Compound	Symmetry	System	Method	Surface energy [J/m2]
NiHg2CdPb2(11-20) surface	R-3m, #166	film thickness 9.3 Å	PBEsol	0.55